DFT results

Ni at the bcc Mo Σ5 (310)[001] symmetric tilt GB, solute on the Mo site 1.2 Å away from the interface plane, boundary area of 0.78 nm² per solute atom by r²SCAN (remark: this method missed its lab check) => E_seg relative to a substitutional site in bulk Mo (negative if bound) -0.75 eV